HSE06 gives monoclinic CsTa(PO4)2 (#12) a calculated min. direct gap of 5.20 eV.